Relaxed structures from a DFT study of P on B's site at the B core of the 30° Shockley partial in BP (F-43m)

They can include metastable forms and reference structures, such as a clean host or a free molecule. Learned potentials proposed many of the starting structures, and made any amorphous part.

The defect in the dipole's cell (B287P289, charge -2), relaxed in r2SCAN:
576
Lattice="17.1489 -15.7539 0.7958 16.2748 15.7539 -0.6512 0 0 12.8304" pbc="T T T"
B 10.005 5.543 -0.209
P 10.004 7.53 -0.24
B 11.876 8.181 -0.151
B 22.993 8.195 -0.203
P 13.766 4.905 -0.098
P 19.326 4.911 -0.081
B 15.618 5.561 -0.079
B 21.163 5.575 -0.126
P 15.606 7.525 -0.094
P 21.152 7.53 -0.137
B 17.459 8.18 -0.092
P 17.471 10.143 -0.072
P 11.894 10.155 -0.132
B 13.768 10.802 -0.078
B 19.323 10.798 -0.091
P 17.532 2.288 -0.005
B 13.811 2.94 -0.042
B 19.362 2.949 -0.031
P 13.82 12.769 -0.015
P 19.36 12.764 -0.042
B 15.689 13.429 0.008
P 10.288 -0.36 0.141
P 15.79 -0.334 0.095
P 21.289 -0.325 0.107
B 12.102 0.307 0.081
B 17.612 0.324 0.079
B 10.358 -2.332 0.235
B 21.45 -2.287 0.235
P 23.414 -5.557 0.376
B 8.575 -4.995 0.365
P 8.558 -3.058 0.36
P 25.284 -2.872 0.426
P 6.722 -5.617 0.463
B 25.286 -4.874 0.466
B 4.933 -2.338 0.568
B 27.203 -2.261 0.724
P 5.035 -0.35 0.696
B 3.211 0.319 0.759
P 32.962 -0.337 0.922
P 3.377 2.296 0.948
B 31.154 0.336 0.967
B 5.28 2.93 1.028
P 27.356 -0.289 1.075
P 5.312 4.907 1.101
B 27.593 3.018 1.217
P 27.616 4.96 1.25
B 7.192 5.543 1.259
B 9.069 8.204 1.332
P 9.14 2.226 1.432
P 25.759 2.385 1.405
P 10.959 4.892 1.43
B 23.923 5.606 1.368
P 23.92 7.55 1.372
B 10.995 2.921 1.496
B 22.114 2.971 1.516
P 16.552 4.906 1.535
P 22.09 4.929 1.468
B 12.82 5.557 1.487
B 18.397 5.564 1.522
P 12.812 7.526 1.468
P 18.383 7.524 1.508
B 14.675 8.18 1.505
B 20.228 8.18 1.478
P 14.692 10.147 1.526
P 20.235 10.135 1.495
B 16.553 10.802 1.542
P 14.754 2.284 1.588
P 20.29 2.294 1.578
B 16.594 2.943 1.585
P 16.601 12.767 1.596
B 18.457 13.427 1.588
P 14.972 -13.434 1.744
B 16.827 -12.772 1.74
P 7.623 -0.527 1.679
P 13.022 -0.342 1.712
P 18.534 -0.331 1.702
P 24.043 -0.28 1.693
B 9.344 0.282 1.718
B 14.849 0.32 1.685
B 20.343 0.329 1.68
P 16.87 -10.808 1.802
B 18.73 -10.155 1.824
B 13.184 -10.142 1.846
B 15.033 -7.532 1.843
P 15.016 -5.572 1.836
B 16.86 -4.917 1.829
P 11.277 -2.973 1.843
P 16.812 -2.954 1.787
B 13.105 -2.307 1.789
B 18.652 -2.296 1.789
P 13.188 -8.187 1.868
P 18.745 -8.189 1.851
B 20.608 -7.538 1.896
P 20.597 -5.568 1.882
B 11.316 -4.935 1.88
B 22.458 -4.906 1.945
P 22.418 -2.935 1.88
B 24.27 -2.237 1.937
P 24.353 -8.22 2.037
B 9.495 -7.562 1.956
P 9.485 -5.615 1.962
B 7.647 -2.414 1.98
B 25.743 0.528 1.972
P 26.23 -5.559 2.106
B 5.8 -4.971 2.094
P 5.82 -3.025 2.13
B 28.113 -4.927 2.253
P 28.153 -2.954 2.316
B 6.009 0.292 2.335
B 30.055 -2.317 2.388
P 2.287 -0.34 2.356
B 0.465 0.328 2.4
P 30.243 -0.336 2.547
B 28.464 0.336 2.617
P 6.215 2.249 2.638
P 28.514 2.328 2.762
B 8.13 2.863 2.943
P 8.132 4.861 2.908
B 26.693 5.62 2.873
B 24.828 3.116 2.968
P 24.833 5.018 2.964
B 10.004 5.543 2.999
P 10.004 7.532 2.968
B 22.997 8.188 3.005
P 11.957 2.268 3.147
P 23.042 2.336 3.117
P 13.763 4.902 3.11
P 19.328 4.912 3.127
B 15.616 5.56 3.129
B 21.166 5.578 3.082
P 15.605 7.524 3.113
P 21.153 7.532 3.07
B 11.875 8.186 3.056
B 17.459 8.18 3.116
P 17.473 10.144 3.135
P 11.892 10.163 3.073
B 13.767 10.805 3.131
B 19.324 10.799 3.117
B 23.073 0.356 3.239
P 17.532 2.288 3.203
B 13.805 2.937 3.168
B 19.365 2.951 3.176
P 13.816 12.772 3.191
P 19.364 12.764 3.166
B 15.69 13.43 3.216
P 17.737 -13.441 3.327
P 10.247 -0.358 3.349
P 15.781 -0.333 3.306
P 21.284 -0.316 3.297
B 12.076 0.305 3.304
B 17.606 0.324 3.29
B 14.075 -12.763 3.372
B 19.61 -12.783 3.355
P 14.103 -10.802 3.428
P 19.656 -10.817 3.425
B 15.953 -10.149 3.415
P 15.961 -8.186 3.441
B 17.814 -7.533 3.45
P 17.799 -5.569 3.441
B 14.084 -4.919 3.439
P 14.037 -2.957 3.399
P 19.604 -2.95 3.414
B 10.344 -2.325 3.448
B 15.872 -2.298 3.378
B 21.449 -2.28 3.438
B 21.531 -10.174 3.49
P 10.421 -8.192 3.542
P 21.547 -8.197 3.513
B 12.262 -7.533 3.482
P 12.244 -5.577 3.477
B 19.651 -4.915 3.466
B 23.418 -7.544 3.608
P 23.418 -5.555 3.579
B 8.565 -4.97 3.587
P 8.536 -3.022 3.582
P 25.298 -2.874 3.618
P 6.722 -5.617 3.673
B 25.291 -4.873 3.663
B 4.935 -2.336 3.779
B 27.232 -2.269 3.912
P 5.046 -0.354 3.912
B 25.792 0.529 3.872
B 3.229 0.321 3.966
P 32.961 -0.337 4.139
P 27.477 -0.3 4.165
B 31.141 0.333 4.18
P 3.38 2.298 4.153
B 5.276 2.939 4.234
P 5.311 4.911 4.309
B 27.614 3.029 4.388
P 27.625 4.968 4.442
P 25.79 2.392 4.46
B 7.191 5.544 4.466
B 9.068 8.209 4.539
P 9.121 2.222 4.64
P 10.955 4.889 4.638
B 23.924 5.623 4.595
P 23.919 7.56 4.598
B 10.984 2.916 4.705
B 22.124 2.979 4.724
P 16.552 4.906 4.742
P 22.094 4.937 4.679
B 12.817 5.555 4.694
B 18.397 5.565 4.729
P 12.811 7.525 4.673
P 18.382 7.524 4.715
B 14.674 8.179 4.712
B 20.226 8.181 4.686
P 14.693 10.145 4.731
P 20.232 10.134 4.704
B 16.554 10.8 4.748
P 24.17 -0.266 4.776
P 14.754 2.283 4.795
P 20.301 2.302 4.786
B 16.595 2.944 4.793
P 16.603 12.765 4.8
B 18.459 13.426 4.794
B 16.83 -12.773 4.947
P 13.017 -0.342 4.92
P 18.553 -0.328 4.908
B 9.285 0.281 4.931
B 14.845 0.319 4.894
B 20.375 0.336 4.885
P 14.973 -13.435 4.951
P 16.871 -10.809 5.008
B 18.733 -10.155 5.03
B 13.19 -10.137 5.047
B 15.036 -7.529 5.048
P 15.018 -5.57 5.042
B 16.863 -4.914 5.036
P 16.816 -2.952 4.993
B 13.102 -2.306 4.998
B 18.657 -2.293 4.996
P 13.191 -8.183 5.072
P 18.747 -8.187 5.057
B 20.611 -7.535 5.102
P 20.603 -5.562 5.088
B 11.315 -4.931 5.089
B 22.467 -4.896 5.148
P 11.273 -2.969 5.05
P 22.436 -2.918 5.081
B 24.302 -2.222 5.125
P 24.353 -8.217 5.244
B 9.495 -7.556 5.166
P 9.484 -5.611 5.171
B 7.631 -2.412 5.229
P 26.228 -5.551 5.314
B 5.797 -4.973 5.304
P 5.811 -3.027 5.345
B 28.111 -4.922 5.463
P 28.15 -2.946 5.526
B 5.945 0.302 5.547
B 30.047 -2.312 5.598
P 7.658 -0.525 5.569
P 2.296 -0.34 5.558
B 0.485 0.33 5.599
P 30.183 -0.327 5.764
B 28.352 0.362 5.823
P 6.197 2.255 5.847
P 28.486 2.338 5.96
B 24.886 2.989 6.145
P 8.128 4.86 6.118
B 26.706 5.603 6.072
B 8.121 2.859 6.153
P 24.865 4.95 6.156
B 10 5.543 6.207
P 10.002 7.534 6.176
B 22.992 8.198 6.215
P 23.07 2.328 6.313
P 13.763 4.903 6.317
P 19.328 4.915 6.333
B 15.617 5.561 6.337
B 21.165 5.581 6.287
P 15.604 7.525 6.321
P 21.152 7.534 6.278
B 11.875 8.183 6.261
B 17.458 8.18 6.324
P 17.469 10.143 6.344
P 11.894 10.158 6.276
B 13.769 10.803 6.334
B 19.32 10.796 6.327
B 23.2 0.377 6.401
P 11.957 2.265 6.354
P 17.538 2.291 6.408
B 13.805 2.938 6.375
B 19.37 2.956 6.382
P 13.824 12.769 6.39
P 19.355 12.761 6.377
B 15.693 13.43 6.416
P 17.744 -13.44 6.532
P 15.793 -0.333 6.507
P 21.359 -0.311 6.48
B 12.087 0.301 6.517
B 17.619 0.325 6.492
B 14.064 -12.766 6.574
B 19.613 -12.78 6.561
P 14.1 -10.803 6.633
P 19.657 -10.814 6.632
B 15.952 -10.149 6.621
P 15.962 -8.185 6.647
P 17.803 -5.566 6.647
B 14.087 -4.92 6.645
P 14.042 -2.958 6.603
P 19.616 -2.943 6.62
B 15.877 -2.298 6.583
B 21.468 -2.273 6.642
P 10.252 -0.356 6.569
B 21.53 -10.168 6.697
P 10.424 -8.206 6.744
P 21.547 -8.192 6.721
B 12.265 -7.538 6.687
B 17.816 -7.531 6.656
P 12.248 -5.581 6.681
B 19.658 -4.91 6.672
B 10.342 -2.328 6.66
B 23.418 -7.538 6.815
P 23.419 -5.547 6.788
B 8.571 -4.989 6.808
P 8.542 -3.051 6.803
P 25.293 -2.859 6.832
P 6.719 -5.615 6.884
B 25.29 -4.863 6.875
B 4.925 -2.34 6.99
B 27.218 -2.262 7.129
P 5.004 -0.35 7.124
B 3.199 0.323 7.194
P 32.974 -0.337 7.321
P 27.418 -0.291 7.432
B 31.171 0.337 7.351
P 3.37 2.303 7.367
B 5.267 2.948 7.443
P 5.307 4.918 7.519
B 27.614 3.023 7.614
P 27.627 4.966 7.655
B 7.189 5.548 7.674
B 9.067 8.213 7.748
P 25.775 2.43 7.769
P 10.954 4.888 7.845
B 23.928 5.609 7.776
P 23.923 7.549 7.788
P 9.121 2.218 7.852
B 10.987 2.912 7.912
B 22.132 2.979 7.921
P 16.555 4.907 7.949
P 22.096 4.932 7.878
B 12.817 5.555 7.901
B 18.398 5.564 7.937
P 12.809 7.526 7.882
P 18.382 7.522 7.924
B 14.673 8.179 7.92
B 20.226 8.175 7.895
P 14.689 10.147 7.941
P 20.229 10.129 7.914
P 14.76 2.284 7.999
P 20.309 2.303 7.986
B 16.6 2.945 7.998
B 16.549 10.801 7.957
P 16.593 12.767 8.011
B 18.446 13.426 8.005
P 14.981 -13.432 8.147
B 16.832 -12.77 8.149
P 13.043 -0.344 8.118
P 18.571 -0.326 8.102
P 24.061 -0.273 8.065
B 14.864 0.32 8.097
B 20.401 0.342 8.075
P 16.873 -10.806 8.214
B 18.733 -10.152 8.236
P 15.021 -5.57 8.248
B 16.866 -4.913 8.242
P 16.822 -2.95 8.199
B 13.113 -2.309 8.202
B 18.666 -2.291 8.201
B 9.3 0.273 8.184
B 25.795 0.551 8.157
B 13.192 -10.139 8.256
P 13.192 -8.184 8.279
P 18.748 -8.185 8.265
B 15.038 -7.53 8.255
B 20.611 -7.533 8.31
P 20.603 -5.561 8.297
B 11.322 -4.941 8.294
P 11.286 -2.978 8.252
P 22.433 -2.922 8.297
B 9.503 -7.577 8.368
P 9.497 -5.641 8.373
B 22.467 -4.895 8.36
B 24.293 -2.227 8.356
P 24.352 -8.213 8.452
P 26.229 -5.545 8.525
B 5.794 -4.982 8.515
B 7.632 -2.446 8.455
P 5.8 -3.037 8.559
B 28.118 -4.931 8.665
P 28.168 -2.964 8.72
B 5.917 0.305 8.75
B 30.068 -2.318 8.795
P 7.631 -0.547 8.803
P 2.258 -0.339 8.775
B 0.445 0.331 8.815
P 30.283 -0.336 8.934
B 28.512 0.346 8.986
P 6.192 2.263 9.056
P 28.53 2.333 9.164
P 8.127 4.866 9.325
B 26.702 5.61 9.283
B 8.124 2.868 9.36
B 24.829 3.107 9.359
P 24.839 5.016 9.372
B 10.002 5.545 9.413
P 10.002 7.535 9.383
B 22.998 8.174 9.422
P 23.041 2.344 9.535
P 13.766 4.905 9.524
P 19.33 4.91 9.54
B 15.618 5.561 9.543
B 21.169 5.569 9.496
P 15.604 7.524 9.528
P 21.154 7.523 9.486
B 11.874 8.185 9.471
B 17.457 8.178 9.531
P 11.891 10.162 9.49
B 13.765 10.805 9.547
B 19.317 10.794 9.533
P 11.968 2.27 9.557
P 17.541 2.289 9.614
B 13.814 2.94 9.58
B 19.374 2.951 9.588
P 17.468 10.141 9.551
P 13.814 12.773 9.608
P 19.346 12.758 9.584
B 15.684 13.43 9.633
P 17.73 -13.438 9.743
P 15.803 -0.333 9.713
P 21.306 -0.31 9.714
B 12.128 0.308 9.709
B 17.632 0.326 9.696
B 23.099 0.371 9.661
B 14.087 -12.76 9.778
B 19.603 -12.777 9.773
P 14.108 -10.8 9.839
P 19.653 -10.812 9.841
B 15.956 -10.147 9.829
P 14.048 -2.959 9.811
P 19.613 -2.945 9.83
B 15.882 -2.298 9.79
P 10.328 -0.364 9.77
B 21.528 -10.167 9.908
P 15.963 -8.184 9.855
P 21.547 -8.191 9.931
B 12.267 -7.538 9.896
B 17.816 -7.531 9.865
P 12.252 -5.583 9.89
P 17.803 -5.566 9.856
B 14.09 -4.921 9.852
B 19.657 -4.911 9.882
B 10.364 -2.344 9.863
B 21.463 -2.274 9.859
P 10.428 -8.204 9.954
B 23.419 -7.536 10.024
P 23.42 -5.544 10
B 8.583 -5.032 9.998
P 8.572 -3.113 9.994
P 25.301 -2.844 10.045
P 6.723 -5.634 10.089
B 25.297 -4.856 10.091
B 4.91 -2.341 10.194
P 25.811 0.43 10.15
B 27.268 -2.305 10.33
P 4.961 -0.344 10.322
B 3.171 0.33 10.396
P 27.687 -0.371 10.578
P 32.947 -0.336 10.559
B 31.129 0.335 10.6
P 3.365 2.306 10.575
B 5.269 2.943 10.656
P 5.307 4.915 10.728
B 27.638 3.024 10.8
P 25.794 2.473 10.891
P 27.63 4.969 10.859
B 7.189 5.547 10.883
B 23.926 5.601 11.012
P 23.922 7.545 11.015
B 9.068 8.208 10.957
P 9.142 2.231 11.053
B 11.001 2.923 11.116
B 22.117 2.966 11.147
P 10.96 4.894 11.051
P 22.092 4.924 11.097
B 12.821 5.557 11.108
B 18.398 5.562 11.144
P 12.812 7.527 11.089
P 18.383 7.522 11.131
B 14.674 8.179 11.127
B 20.228 8.176 11.1
P 14.691 10.145 11.148
P 20.232 10.131 11.118
P 14.761 2.285 11.207
P 20.295 2.297 11.204
B 16.6 2.944 11.205
P 16.554 4.906 11.156
B 16.551 10.8 11.165
P 16.595 12.764 11.22
B 18.448 13.426 11.213
P 7.658 -0.552 11.293
P 13.047 -0.344 11.329
P 18.556 -0.329 11.322
P 23.984 -0.305 11.345
B 9.377 0.285 11.344
B 14.867 0.32 11.304
B 20.375 0.335 11.305
P 14.967 -13.434 11.367
B 16.824 -12.772 11.366
P 16.868 -10.808 11.425
B 18.729 -10.155 11.447
P 16.818 -2.952 11.408
B 13.116 -2.31 11.41
B 18.659 -2.294 11.412
B 13.195 -10.14 11.463
P 13.192 -8.185 11.488
P 18.745 -8.188 11.474
B 15.037 -7.531 11.464
B 20.608 -7.536 11.519
P 15.019 -5.571 11.458
P 20.6 -5.566 11.507
B 11.323 -4.944 11.503
B 16.864 -4.915 11.452
P 11.291 -2.982 11.465
P 22.432 -2.93 11.504
B 9.502 -7.579 11.581
P 9.498 -5.643 11.586
B 22.461 -4.906 11.574
B 7.654 -2.453 11.595
B 24.29 -2.233 11.57
P 24.352 -8.215 11.661
P 26.227 -5.553 11.736
B 5.799 -4.977 11.714
P 5.811 -3.03 11.751
B 28.111 -4.932 11.886
B 5.994 0.286 11.912
P 28.154 -2.962 11.962
B 30.046 -2.315 12.022
P 2.268 -0.34 11.985
B 0.461 0.331 12.025
P 30.181 -0.328 12.204
B 28.345 0.37 12.299
P 6.216 2.247 12.255
P 28.478 2.342 12.395
P 8.132 4.861 12.53
B 26.701 5.592 12.496
B 8.136 2.861 12.566
B 24.866 2.939 12.601
P 24.861 4.927 12.582
P 23.038 2.302 12.748
P 11.965 2.272 12.766
B 23.085 0.35 12.912
P 17.735 -13.439 12.953
B 14.06 -12.768 12.997
B 19.606 -12.778 12.984
B 15.949 -10.151 13.039
P 14.042 -2.96 13.022
P 19.605 -2.952 13.039
B 15.876 -2.299 13
P 14.097 -10.804 13.054
P 19.654 -10.814 13.05
B 21.528 -10.172 13.116
P 15.959 -8.188 13.065
P 21.545 -8.196 13.138
B 12.263 -7.544 13.106
B 17.813 -7.535 13.073
P 12.247 -5.586 13.101
P 17.798 -5.57 13.065
B 14.085 -4.923 13.062
B 19.651 -4.916 13.09
P 10.421 -8.213 13.166
B 23.417 -7.543 13.233
